Simulation summary

Q: What does optB88-vdW//rev-vdW-DF2 give for CH3OH adsorbed on ethylbenzene-precovered Mo(321) (1.2 PhEt/nm²) (1.67 nm² cell, PhEt: ethylbenzene) (remark: the same calculation in rev-vdW-DF2 missed its lab check on clean surfaces; the clean surface's cell may differ in width)?
A: The coverage-induced change in adsorption energy from the clean surface (positive if weaker) is 0.09 eV.

Task: estimate the rev-vdW-DF2 result for TiBr4/Al3Ti(110) (Al termination, CH3 precoverage 7.1 nm⁻²) (slab cell with a surface area of 1.4 nm²) (remark: this method missed its lab check on clean surfaces; an adsorbed state may be short-lived; the program warned about an electronic state; the layer has a lower arrangement that the search missed; the search may have missed a lower arrangement of the layer; the layer is metastable; it binds differently on the clean surface).
Answer: coverage-induced change in adsorption energy from the clean surface (positive if weaker) 1.88 eV

Q: What does RPBE//rev-vdW-DF2 give for RhH(PF3)4 on CO/Rh(111) at a precoverage of 5.7 CO/nm² (slab cell with a surface area of 1.57 nm²) (remark: the same calculation in rev-vdW-DF2 missed its lab check on clean surfaces; it binds differently on the clean surface)?
A: The coverage-induced change in adsorption energy from the clean surface (positive if weaker) is 0.79 eV.

Task: estimate the RPBE//rev-vdW-DF2 result for Ru(dmpd)2 adsorbed on Ru(0001) precovered with 7.5 NH per nm² (1.59 nm² cell, dmpd: 2,4-dimethylpentadienyl) (remark: the same calculation in rev-vdW-DF2 missed its lab check on clean surfaces; the layer has a lower arrangement that the search missed; it binds differently on the clean surface).
Answer: coverage-induced change in adsorption energy from the clean surface (positive if weaker) 0.42 eV

Q: What does rev-vdW-DF2 give for SiH3SiH2SiH2 adsorbed on Ni-terminated δ-Ni2Si(100) (axes b < a < c) precovered with 13.4 Si per nm² (1.05 nm² cell) (remark: this method missed its lab check on clean surfaces; the surface itself rearranges; an adsorbate has partly split)?
A: The coverage-induced change in adsorption energy from the clean surface (positive if weaker) is 2.62 eV.

Q: What does rev-vdW-DF2 give for SiH3SiHSiH3 on silicon-terminated CoSi2(111) with a pre-existing 1,4-diisopropyl-1,4-diazabutadiene (iPr-DAD) coverage of 0.7 per nm² (1.49 nm² cell, iPr-dad: 1,4-diisopropyl-1,4-diazabutadiene) (remark: this method missed its lab check on clean surfaces; a pose with a barely broken bond is lower; an adsorbed state may be short-lived; a bond is so stretched that an adsorbate may be little more than its pieces; the clean surface was searched harder than the layer; the clean surface's cell may differ in width)?
A: The coverage-induced change in adsorption energy from the clean surface (positive if weaker) is 0.26 eV.

Task: estimate the rev-vdW-DF2 result for Co(iPr-amd)2 adsorbed on Co/Si-terminated CoSi(100) precovered with 20.5 Co per nm² (1.56 nm² cell, iPr-amd: N,N'-diisopropylacetamidinate) (remark: this method missed its lab check on clean surfaces; close to its periodic image, so may depend on the cell's size).
Answer: coverage-induced change in adsorption energy from the clean surface (positive if weaker) -0.62 eV

Task: estimate the r2SCAN+rVV10//rev-vdW-DF2 result for SiH3Cl adsorbed on Si-terminated TaSi2(10-12) precovered with 6.5 I per nm² (1.53 nm² cell) (remark: the same calculation in rev-vdW-DF2 missed its lab check on clean surfaces; the surface itself rearranges; an adsorbed state may be short-lived; it may split as it lands; it binds differently on the clean surface).
Answer: coverage-induced change in adsorption energy from the clean surface (positive if weaker) 0.76 eV

Q: What does RPBE//rev-vdW-DF2 give for TiCl4 adsorbed on Si-terminated C54-TiSi2(111) precovered with 3.7 N(CH3)2 per nm² (1.36 nm² cell) (remark: the same calculation in rev-vdW-DF2 missed its lab check on clean surfaces; it binds differently on the clean surface)?
A: The coverage-induced change in adsorption energy from the clean surface (positive if weaker) is -0.72 eV.

Q: What does optB88-vdW//rev-vdW-DF2 give for HCO/Ir(211) precovered with hfac at a density of 1.6 nm⁻² (1.82 nm² cell, hfac: hexafluoroacetylacetonate) (remark: the same calculation in rev-vdW-DF2 missed its lab check on clean surfaces; the clean surface's cell may differ in width)?
A: The coverage-induced change in adsorption energy from the clean surface (positive if weaker) is -0.04 eV.

Task: estimate the rev-vdW-DF2 result for Si2Cl6/Mo3Si(110) (Si termination, PF3 precoverage 3.0 nm⁻²) (slab cell with a surface area of 1.35 nm²) (remark: this method missed its lab check on clean surfaces; it binds differently on the clean surface).
Answer: coverage-induced change in adsorption energy from the clean surface (positive if weaker) 0.07 eV

Q: What does RPBE//rev-vdW-DF2 give for Cu(acac)2 adsorbed on Al-terminated θ-CuAl2(001) precovered with 16.4 H per nm² (1.83 nm² cell, acac: acetylacetonate) (remark: the same calculation in rev-vdW-DF2 missed its lab check on clean surfaces; the surface itself rearranges; the layer rearranges into a higher form than its reference, and a lower one may exist; it may split as it lands; may include a further rebuilding of the surface; the clean surface was searched harder than the layer; it binds differently on the clean surface)?
A: The coverage-induced change in adsorption energy from the clean surface (positive if weaker) is 1.11 eV.

Q: What does RPBE//rev-vdW-DF2 give for atomic H adsorbed on Al-terminated RuAl(100) precovered with 3.1 (Cp) per nm² (slab cell with a surface area of 1.61 nm²) (remark: the same calculation in rev-vdW-DF2 missed its lab check on clean surfaces; the clean surface's cell may differ in width)?
A: The coverage-induced change in adsorption energy from the clean surface (positive if weaker) is 0.06 eV.

Task: estimate the r2SCAN+rVV10//rev-vdW-DF2 result for an Al(C2H5)3 surface species on the mixed Al–Sc termination of Al3Sc(111) with cyclopentadienyl (Cp) preadsorbed at an areal density of 2.5 nm⁻² (slab cell with a surface area of 2.03 nm²) (remark: the same calculation in rev-vdW-DF2 missed its lab check on clean surfaces; the surface itself rearranges; the clean surface's cell may differ in width).
Answer: coverage-induced change in adsorption energy from the clean surface (positive if weaker) 0.35 eV

Q: What does optB88-vdW//rev-vdW-DF2 give for Si3H8 adsorbed on Si-terminated IrSi(011) (axes b < a < c) precovered with 4.4 PF3 per nm² (slab cell with a surface area of 1.57 nm²) (remark: the same calculation in rev-vdW-DF2 missed its lab check on clean surfaces; an adsorbed state may be short-lived; it may split as it lands; it binds differently on the clean surface)?
A: The coverage-induced change in adsorption energy from the clean surface (positive if weaker) is 0.05 eV.

Task: estimate the rev-vdW-DF2 result for SiH3Cl on EtCp-precovered (1.9 nm⁻²) Ni/Si-terminated NiSi(111) (slab cell with a surface area of 1.54 nm²) (remark: this method missed its lab check on clean surfaces; an adsorbed state may be short-lived; the clean surface's cell may differ in width; it binds differently on the clean surface).
Answer: coverage-induced change in adsorption energy from the clean surface (positive if weaker) -0.22 eV

Q: What does rev-vdW-DF2 give for Al(CH3)3 adsorbed on the Al/Ni-terminated (110) surface of NiAl precovered with 2.4 dmap per nm² (1.64 nm² cell, dmap: 1-dimethylamino-2-propoxide) (remark: this method missed its lab check on clean surfaces; the layer has a lower arrangement that the search missed; the clean surface's cell may differ in width; it binds differently on the clean surface)?
A: The coverage-induced change in adsorption energy from the clean surface (positive if weaker) is 0.52 eV.

Task: estimate the optB88-vdW//rev-vdW-DF2 result for the Rh(CH2CHCH2) adsorbate on the RhAl(110) slab with mixed Al–Rh termination and a pre-existing Al adlayer of 11.9 atoms/nm² (slab cell with a surface area of 1.01 nm²) (remark: the same calculation in rev-vdW-DF2 missed its lab check on clean surfaces; it binds differently on the clean surface).
Answer: coverage-induced change in adsorption energy from the clean surface (positive if weaker) -2.17 eV